Calculated properties

1. amorphous In-Zn-O with In:Zn = 5:1, In atom (bonded to 5 O; to 6 O without the defect; 3.76 Å from the defect) at an O vacancy (charge +2; the missing O was bonded to 2 In and 1 Zn; nearest metals Zn at 2.1 Å, In at 2.5 Å, In at 2.5 Å, Zn at 2.6 Å and In at 3.4 Å): LAK on r²SCAN geometries (remark: such values missed their lab check, which had only other elements; a learned potential made the glass) quadrupole coupling C_Q of ¹¹⁵In 239 MHz
2. amorphous phase of In-Ga-Zn-O with 3:2:1 cation stoichiometry, In atom (bonded to 5 O; 3.89 Å from the defect) at an O vacancy holding two H (charge 0; as two H on metals; the missing O was bonded to 2 In, 1 Ga and 1 Zn; nearest metals Zn at 1.7 Å, Ga at 2.0 Å, In at 2.8 Å, In at 2.8 Å and In at 3.2 Å): HSE06 on r²SCAN geometries (remark: such values missed their lab check, which had only other elements; a learned potential made the glass; includes a lasting rearrangement of the glass) quadrupole coupling C_Q of ¹¹⁵In 284 MHz
3. amorphous In-Ga oxide (In:Ga = 2:1), In atom (bonded to 6 O at 2.06 to 2.30 Å), defect-free, quenched sample 3: r²SCAN with semicore states (remark: such values missed their lab check, which had only other elements; a learned potential made the glass) quadrupole coupling C_Q of ¹¹⁵In -90 MHz
4. amorphous In-Ga-O with In:Ga = 3:1, In atom (bonded to 5 O; to 6 O without the defect; 2.63 Å from the defect) at an O vacancy holding one H (charge +1; as H on metal; the missing O was bonded to 3 In and 1 Ga; nearest metals In at 2.1 Å, In at 2.1 Å, Ga at 2.4 Å, In at 2.6 Å and In at 3.6 Å): DFT-r2SCAN (remark: such values missed their lab check, which had only other elements; a learned potential made the glass; the sign means little, as η is near 1) quadrupole coupling C_Q of ¹¹⁵In 216 MHz, field-gradient asymmetry η 0.99
5. amorphous In-Ga-Zn oxide (In:Ga:Zn = 4:1:1), In atom (with a share of the trapped electrons; neighbours O at 2.13, 2.18, 2.19, 2.28 and 2.36 Å; nearest metal In at 2.92 Å; 2.16 Å from the defect) at an O vacancy (charge 0; the missing O was bonded to 4 In; nearest metals In at 1.9 Å, In at 2.2 Å, In at 2.3 Å, In at 2.7 Å and In at 3.9 Å): HSE06 on r²SCAN geometries (remark: such values missed their lab check, which had only other elements; a learned potential made the glass) quadrupole coupling C_Q of ¹¹⁵In 216 MHz, field-gradient asymmetry η 0.48
6. amorphous phase of In-Ga-Zn-O with 2:1:2 cation stoichiometry, In atom (bonded to 5 O; 3.65 Å from the defect) at an O vacancy with one H 3.2 Å away (charge -1; as H on metal; the missing O was bonded to 1 In, 1 Ga and 2 Zn; the metals nearest to the vacant site are Ga at 1.5 Å, In at 1.9 Å, Zn at 2.2 Å, In at 3.0 Å and In at 3.6 Å): LAK on r²SCAN geometries (remark: such values missed their lab check, which had only other elements; a learned potential made the glass; metals trap two of the electrons, and in HSE06 such forms are almost never as stable as charge +1) quadrupole coupling C_Q of ¹¹⁵In 254 MHz
7. amorphous In-Zn-O with In:Zn = 2:1, In atom (bonded to 5 O; 3.14 Å from the defect) at an O vacancy (charge +2; the missing O was bonded to 2 In and 1 Zn; nearest metals In at 2.4 Å, Zn at 2.6 Å, In at 2.8 Å, In at 3.0 Å and In at 3.1 Å): HSE06 on r²SCAN geometries (remark: such values missed their lab check, which had only other elements; a learned potential made the glass) quadrupole coupling C_Q of ¹¹⁵In 272 MHz
8. underdense amorphous InGaZnO₄ of density 4.75 g/cm³, In atom (bonded to 4 O; 2.52 Å from the defect) at two interstitial H from a split H2 (charge 0; as one H on metal and a hydroxyl; the metals nearest to either H are Zn at 1.9 Å, In at 1.9 Å, Ga at 2.4 Å, In at 2.5 Å and Zn at 3.2 Å): HSE06 on r²SCAN geometries (remark: such values missed their lab check, which had only other elements; a learned potential made the glass; the sign means little, as η is near 1) quadrupole coupling C_Q of ¹¹⁵In -347 MHz
9. amorphous In-Ga-O with In:Ga = 1:5, In atom (bonded to 6 O at 2.01 to 2.52 Å), no defects, quench #3: LAK on r²SCAN geometries (remark: such values missed their lab check, which had only other elements; a learned potential made the glass) quadrupole coupling C_Q of ¹¹⁵In -377 MHz
10. amorphous In-Ga-Zn oxide (In:Ga:Zn = 3:1:1), In atom (bonded to 6 O; 3.77 Å from the defect) at an O vacancy (charge 0; the missing O was bonded to 4 In; nearest metals In at 1.8 Å, In at 2.1 Å, In at 2.4 Å, In at 2.6 Å and In at 3.8 Å): HSE06 on r²SCAN geometries (remark: such values missed their lab check, which had only other elements; a learned potential made the glass; the sign means little, as η is near 1) quadrupole coupling C_Q of ¹¹⁵In -164 MHz
11. In₂O₃ in the amorphous state, In atom (bonded to 5 O; 3.57 Å from the defect) at two interstitial H from a split H2 (charge 0; as one H on metal and a hydroxyl; the metals nearest to either H are In at 1.7 Å, In at 2.7 Å, In at 2.8 Å, In at 2.9 Å and In at 3.2 Å): LAK on r²SCAN geometries (remark: such values missed their lab check, which had only other elements; a learned potential made the glass; includes a lasting rearrangement of the glass) quadrupole coupling C_Q of ¹¹⁵In 196 MHz
12. amorphous In-Ga-O with In:Ga = 1:1, In atom (bonded to 5 O at 2.10 to 2.15 Å), no defects, quench #6: r²SCAN with semicore states (remark: such values missed their lab check, which had only other elements; a learned potential made the glass) quadrupole coupling C_Q of ¹¹⁵In 212 MHz
13. amorphous phase of In-Ga-Zn-O with 10:1:1 cation stoichiometry, In atom (bonded to 5 O at 2.09 to 2.24 Å), no defects, quench #6: LAK on r²SCAN geometries (remark: such values missed their lab check, which had only other elements; a learned potential made the glass) quadrupole coupling C_Q of ¹¹⁵In 335 MHz
14. amorphous phase of In-Ga-Zn-O with 2:1:3 cation stoichiometry, In atom (bonded to 6 O at 2.10 to 2.58 Å), no defects, quench #6: LAK on r²SCAN geometries (remark: such values missed their lab check, which had only other elements; a learned potential made the glass) quadrupole coupling C_Q of ¹¹⁵In 181 MHz
15. amorphous phase of In-Ga-Zn-O with 2:1:1 cation stoichiometry, In atom (bonded to 6 O; 3.84 Å from the defect) at an O vacancy with one H 2.6 Å away (charge -1; as H on metal; the missing O was bonded to 3 In; the metals nearest to the vacant site are In at 1.7 Å, In at 1.8 Å, In at 2.3 Å, In at 3.1 Å and Ga at 3.4 Å): DFT-r2SCAN (remark: such values missed their lab check, which had only other elements; a learned potential made the glass; it may ionize in a larger cell; metals trap two of the electrons, and in HSE06 such forms are almost never as stable as charge +1) quadrupole coupling C_Q of ¹¹⁵In 119 MHz, field-gradient asymmetry η 0.87
16. amorphous In-Zn-O with In:Zn = 1:2, In atom (bonded to 5 O; to 6 O without the defect; 2.55 Å from the defect) at an O vacancy (charge +2; the missing O was bonded to 3 In and 1 Zn; nearest metals In at 2.2 Å, Zn at 2.2 Å, In at 2.5 Å, In at 2.5 Å and Zn at 3.2 Å): LAK on r²SCAN geometries (remark: such values missed their lab check, which had only other elements; a learned potential made the glass; includes a lasting rearrangement of the glass; the sign means little, as η is near 1) quadrupole coupling C_Q of ¹¹⁵In 264 MHz
17. amorphous phase of In-Ga-Zn-O with 5:1:3 cation stoichiometry, In atom (bonded to 5 O; 3.71 Å from the defect) at an O vacancy holding one H (charge -1; as H on metal; the missing O was bonded to 2 In and 2 Zn; nearest metals In at 1.6 Å, In at 2.0 Å, Zn at 2.1 Å, Zn at 3.2 Å and Zn at 3.5 Å): DFT-r2SCAN (remark: such values missed their lab check, which had only other elements; a learned potential made the glass; metals trap two of the electrons, and in HSE06 such forms are almost never as stable as charge +1; the sign means little, as η is near 1) quadrupole coupling C_Q of ¹¹⁵In 86 MHz, field-gradient asymmetry η 0.98